Calculated properties

| formula | symmetry | functional | volume [Å³/atom] |
|---|---|---|---|
| TaCuGa | Amm2, #38 | r²SCAN | 14.2 |
| ordered Zr0.2Ti0.8Mn | P4/mmm, #123 | r²SCAN | 15.2 |
| RbBaPaO4 | I4mm | r²SCAN | 19.1 |
| HfFe6Sn6 | P6/mmm | r²SCAN | 17.0 |
| CrPd2 | Immm | r²SCAN | 14.7 |
| yttrium chromate(VI) | P-1, #2 | r²SCAN | 12.9 |
| Hf3Au4Si2 | P-62m | r²SCAN | 17.7 |
| ZrNi2Zn20 | Fd-3m | r²SCAN | 14.0 |